Q: What does DFT-LDA give for wurtzite GaN doped with 25% Sc on the cation sites, with the dopants aligned in continuous columns along the c axis (stress-free conditions, Ga36Sc12N48 computational cell, concerted polarization reversal of the whole cell via the layered hexagonal geometry) (remark: the same calculation in r2SCAN+rVV10 missed its lab check; real films switch at far lower fields)?
A: The intrinsic coercive field from the maximum slope of the switching path, forward is 27.6 MV/cm and the Ec,int from the path's maximum slope, backward direction is 27.6 MV/cm.

Q: What does r2SCAN ΔSCF on r2SCAN+rVV10 geometries give for a C atom (bonded to H, C and N; 1.5 Å above the adsorbate-free surface's top heavy atom) of intact adsorbed imidazole on hydroxylated monoclinic HfO2(-111) surface (2.3 terminal OH/nm², 2.3 bridging OH/nm²) (at a coverage of 0.76/nm²) (remark: its lab check passed, but had no case like this)?
A: The C 1s core-level binding energy (CLBE, from the surface's pre-adsorption vacuum level, aligned to one measured peak) is 291.22 eV.

Q: What does PBEsol ΔSCF on r2SCAN geometries give for a W atom (bonded to 1 O at 2.09 Å and 10 W at 2.73 to 3.23 Å; bonded to the added O; 3.1 Å into the electrode from the electrode's outer plane that the polarization points towards) at interstitial O (3.0 Å into the electrode from the electrode's outer plane that the polarization points towards) in a stack of W(001)/Hf0.5Zr0.5O2 (orthorhombic)/W(001) + 6.0 O/nm² (remark: atoms' shifts narrowly missed their lab check; one small model of the interface; the stack has a lower, rebuilt form)?
A: The Fermi-level-referenced W 4f7/2 binding energy (calibrated with one measured line) is 31.34 eV, the W 4f core-level shift (CLS) referenced to the mean binding energy within the electrode in the absence of the defect is 0.29 eV, the ΔE_init(W 4f) relative to the mean binding energy inside the electrode of the defect-free cell is 0.38 eV and the ΔEB(W 4f), final-state component, with zero at the mean line inside the electrode of the defect-free stack is -0.09 eV.

Q: What does DFT (PBEsol) give for the band of the Si-O stretch of OH bonded to Hf and Si (mixed with the motion of the slab's own bonds; one mode per cell) at the reacting site before the step O-HfCl3* + N2H4 → O-HfCl2(NHNH2)* + HCl (earlier: HfCl4 binds at O-H and loses Cl as HCl) on α-cristobalite SiO2(101) with 4.9 single silanols per nm² (1.6 nm² cell) (remark: such values missed their lab check in r2SCAN+rVV10; less sure, as it couples to atoms that were held)?
A: The harmonic normal-mode frequency is 810 1/cm.

Q: What does DD-PBE0 give for interstitial molecular O2 in amorphous indium zinc oxide (In:Zn = 1:3) (at a site beside a void where it rests at charge -1 as a superoxide ion, with O bonded to Zn at 2.15 Å, Zn at 2.31 Å, and O bonded to Zn at 2.06 Å, Zn at 2.21 Å) (remark: a learned potential made the glass; not checked against measurements, and a related check on crystals missed; one site in one model)?
A: The (-1/-2) thermodynamic transition level below the conduction band edge is 0.60 eV.

Task: estimate the PBE0-D3(BJ)//ωB97X-D3(BJ) result for the gas-phase dissociative ionization e⁻ + GaMe3(C2H4) → GaMe3⁺ + C2H4 + 2 e⁻ (remark: not checked against measurements).
Answer: Eth (thermochemical, 0 K) 8.67 eV

Task: estimate the DFT (r2SCAN) result for an N vacancy near the interface of Si3N4 deposited on the polar faces of Al0.25Ga0.75N (5.9 Å into the Al0.25Ga0.75N from interface 2, the N face, (000-1), of Al0.25Ga0.75N against Si3N4, total charge +2, reaction: H in the N vacancy → the vacancy + H on a nearby anion) (remark: one path at one site in one model; not checked against measurements).
Answer: Ea,fwd 2.23 eV, reverse reaction barrier 1.79 eV and ΔE = E_final − E_initial 0.43 eV

Task: estimate the rev-vdW-DF2 result for the Cu_n cluster (n = 3) on a 4H-SiC(0001) slab with all top Si atoms singly H-terminated (most stable configuration found, no reaction with the surface) (remark: the same calculation in r2SCAN+rVV10 missed its lab check; rests on an intact structure that is metastable against reacting with the surface).
Answer: −E_form per atom of the adsorbed cluster, relative to isolated adatoms (positive = stable) 1.12 eV, detachment energy of one atom to an isolated adatom 1.39 eV, energy per metal atom referenced to the bulk phase of the metal 1.98 eV and mean adsorption energy per atom relative to free atoms (positive = exothermic) 1.62 eV

Task: estimate the r2SCAN+rVV10//rev-vdW-DF2 result for MoF3 on the (110) surface of molybdenum (remark: the same calculation in rev-vdW-DF2 missed its lab check; some starts fell apart, so it may be short-lived).
Answer: adsorption energy, with more negative values meaning stronger binding -4.24 eV and formation energy (reference species: Mo(s), HF(g), H2(g)) -3.10 eV

Task: estimate the PBE0-D3(BJ)//ωB97X-D3(BJ) result for the gas-phase dissociative electron attachment e⁻ + AlH3(SMe2) → AlH2(SMe2)⁻ + H (remark: not checked against measurements).
Answer: Eth (thermochemical, 0 K) 2.91 eV

Task: estimate the transition-state theory on rev-vdW-DF2//r2SCAN+rVV10 result for the reaction O-H* + MoO2Cl2 → O-MoO2Cl* + HCl at a full inhibitor layer of butylphosphonic acid (bound by BuPO3H2 + OH* → PC4H10O3* + H2O; 4.5 per nm²), less one molecule per cell, on hydroxylated monoclinic ZrO2(-111), with 4.5 bridging OH per nm² (1.33 nm² cell, gas at 10 Pa) (remark: not checked against measurements; from a constrained structure, not a true saddle; the reference layer relaxed to a lower form; with estimated vibrations).
Answer: Arrhenius activation energy referenced to the adsorbed state at 400 °C 1.11 eV, lg(k/s⁻¹) for the reaction starting from the adsorbed state, 400 °C 4.9 and decadic logarithm of the reaction probability per incident molecule at 400 °C -10.4

Q: What does LAK on r2SCAN geometries give for an O atom (bonded to 2 Ga and 1 Zn at 1.88 to 1.97 Å) in a-InGaZnO4 obtained at a quenching rate of 3 K ps⁻¹ (pristine structure from quench run 2) (remark: such values missed their lab check; a learned potential made the glass)?
A: The ¹⁷O quadrupolar coupling constant C_Q is 4.54 MHz.

Task: estimate the rev-vdW-DF2//r2SCAN+rVV10 result for the reaction H2(g) + Cl* → H* + HCl(g) (exchange with a surface group; the two bonds swap partners) at a surface Si atom that is rebonded to a step on stepped Cl-covered Si(001)-(2×1) with SB steps of the rebonded type (surface cell area 4.73 nm²) (remark: not checked against measurements).
Answer: activation energy from the adsorbed state 1.92 eV, saddle-point energy relative to the separated reactants 1.84 eV and reverse activation barrier measured from the adsorbed final state 0.97 eV

Task: estimate the r2SCAN with spin–orbit coupling result for CaCdSn (P-62m) (r2SCAN structure).
Answer: ballistic conductance per unit area across the (0001) plane 0.0433 ×10¹⁵ S/m², ballistic conductance per unit area across the (10-10) plane 0.0608 ×10¹⁵ S/m², ballistic conductance per unit area across the (11-20) plane 0.0616 ×10¹⁵ S/m² and ballistic conductance per unit area across the (10-11) plane 0.0532 ×10¹⁵ S/m²

Task: estimate the PBEsol on r2SCAN geometries result for Sn interstitial in hydrogenated amorphous silicon nitride (a-SiN:H, 20 at.% H) (defect charge 0, ensemble average over cells) (remark: not checked against measurements; the glass is a bond-switching model; a lower path may be missing; the guest binds to a flaw of the glass in some cells).
Answer: energy barrier to migrate 10 Å from the most stable site 2.61 eV

Q: What does HSE06 on r2SCAN geometries give for an O atom (bonded to 3 Ga; 3.28 Å from the defect) at interstitial H (charge +1; as a hydroxyl; nearest metals Ga at 2.5 Å, Ga at 2.7 Å, Ga at 2.8 Å, Ga at 2.8 Å and Ga at 2.8 Å) in glassy Ga2O3 (remark: such values missed their lab check; a learned potential made the glass)?
A: The ¹⁷O quadrupolar coupling constant C_Q is 5.63 MHz.